## monoclinic Fe4(C2O4)(PO4)2·2H2O (space group P21/c)
r2SCAN+U+rVV10 results
net magnetization: 0.0 μB per atom